{"formula": "amorphous AsSe (atomic ratio As:Se = 46:54)", "xc": "r2SCAN", "remark": "a learned potential made the glass", "static dielectric constant": 11.0}
{"formula": "amorphous In67Ga26Hf7 oxide", "xc": "r2SCAN", "remark": "a learned potential made the glass", "static dielectric constant": 16.2}